crystal & symmetry & theory & net magnetization [μB per atom] \\
\hline
BaIr4Al4 & P4/mmm & r2SCAN+rVV10 & 0.00 \\
Cs2Cd2AsI3 & P-4m2 & r2SCAN+rVV10 & 0.00 \\
Zr3SnO & Cmcm & r²SCAN & 0.00 \\
Ca6SnO8 & Fm-3m & HSE06 & 0.00 \\